Calculated properties

- GaAl(BO3)2 (P2/c): r²SCAN bulk modulus B0 221 GPa
- DyMg7 (Cmcm, No. 63): r²SCAN rigidity modulus 20.9 GPa, E 53.6 GPa
- Y2ThRu6 (C2/c): PBEsol bulk modulus B0 186 GPa
- Co4Ge2MnTi (I41/amd, No. 141): r²SCAN E_form -0.39 eV per atom
- Cu2Te (P-3m1, No. 164): r²SCAN+rVV10 E_form -0.04 eV per atom; vs lab value: Cu2Te (phase not stated): formation enthalpy -10 kcal/mol (298 K)
- AlBiSe2 (I4/mcm, No. 140): r²SCAN magnetic moment per atom 0.00 μB per atom
- (NH4)4NbW3O12 (I-4m2), (112) surface: r²SCAN surface energy σ 0.60 J m⁻²
- MoSe2 (P-6m2, No. 187), carriers: electrons: a thermal average over PBEsol's bands (fitted to HSE06's, with spin-orbit coupling) n-type conductivity effective mass from HSE06 bands 0.620 m0